At the r²SCAN+rVV10 level, the reaction Ti(NMe2)4 → Ti(NMe2)3* + NMe2* (dissociative adsorption) on adsorbate-free Cu(110) (1.08 nm² cell) (remark: a structure isn't fully relaxed; crowded by its periodic images) shows a Bader charge of the reacting Cu atom at the transition state of 0.10 e, a Bader charge of the reacting Ti atom at the transition state of 1.86 e and a Bader charge of the reacting N atom at the transition state of -1.16 e.